Simulation summary

1. SiCl4 adsorbed on fluorinated bixbyite In2O3(111), with 3.4 bridging F per nm², coverage 0.56 per nm², intact: ωB97M-V//r2SCAN+rVV10 (remark: not checked against measurements; at best metastable, as a reacted form is lower in r2SCAN+rVV10; a bond of the surface opens) adsorption energy, defined as E(adsorbate/surface) − E(surface) − E(free adsorbate) -1.09 eV
2. MoF6 adsorbate on a bare α-Al2O3(0001) slab, coverage 0.73 per nm², reacted: split into MoF4 (on Al and O) and 2 × F (on Al), 2 Mo-F bonds opened: rev-vdW-DF2//r2SCAN+rVV10 (remark: not checked against measurements; other products may be lower) reactive chemisorption energy, gas-phase reference (negative = exothermic) -3.68 eV